Simulation summary

r2SCAN+rVV10 predicts that Fr2NaInBr6 (#225) has a Pugh's ratio B/G of 1.73, a speed of sound (longitudinal) of 2.72 km s⁻¹, a S-wave velocity VS of 1.55 km s⁻¹, a Debye-averaged speed of sound of 1.73 km s⁻¹, a Debye temperature of 158 K and a minimum lattice thermal conductivity of 0.31 W/(m K). r2SCAN+rVV10 predicts that La2YSb3 (Immm) (remark: metallic, and in good metals electrons carry most of the heat) has a Pugh's ratio B/G of 1.70, a speed of sound (longitudinal) of 4.16 km s⁻¹, a S-wave velocity VS of 2.39 km s⁻¹, a Debye-averaged speed of sound of 2.66 km s⁻¹, a Debye temperature of 246 K and a minimum lattice thermal conductivity of 0.48 W/(m K). r²SCAN predicts that Ni5Ir2Zn (#42) (remark: metallic, and in good metals electrons carry most of the heat) has a Pugh's ratio B/G of 2.76, a speed of sound (longitudinal) of 5.12 km s⁻¹, a S-wave velocity VS of 2.53 km s⁻¹, a Debye-averaged speed of sound of 2.84 km s⁻¹, a Debye temperature of 371 K and a minimum lattice thermal conductivity of 1.1 W/(m K). r²SCAN gives SrYIn6 (P4/mmm) (remark: metallic, and in good metals electrons carry most of the heat) a Pugh's ratio B/G of 1.78, a speed of sound (longitudinal) of 3.47 km s⁻¹, a S-wave velocity VS of 1.96 km s⁻¹, a Debye-averaged speed of sound of 2.18 km s⁻¹, a Debye temperature of 219 K and a minimum lattice thermal conductivity of 0.47 W/(m K).